Calculated properties

compound, system, method, remark, surface distortion energy [eV], ΔE_def of the adsorbate [eV], interaction energy of adsorbate and substrate frozen in their adsorbed geometries [eV], nonlocal dispersion component of E_ads [eV]
"CoCp2 adsorbed on fluorinated monoclinic ZrO2(-111), with 18.0 F per nm²", "intact molecule, surface coverage 0.75 nm^-2", r²SCAN+rVV10, "the gap nearly closes, so it's sensitive to the cell and method; the surface is metastable, as it has a lower form; a bond of the surface opens", 1.24, 0.27, -2.66, -0.41
"Si2H6 on Si0.5Ge0.5(100) whose Si–Ge dimers carry OH on Si and H on Ge, alternating sides along the row", "intact molecule, surface coverage 0.82 nm^-2", r²SCAN+rVV10, "one random arrangement of the alloy; at best metastable, as a reacted form is lower in r2SCAN+rVV10", 0.04, 0.06, -0.56, -0.27